crystal	space group	functional	remark	atomic volume [Å3/atom]
CdK2Cl4	C2/m	r²SCAN+D3(BJ)	doubtful: it relaxed to a cell whose proportions differ from the given one's by over 8%	26.3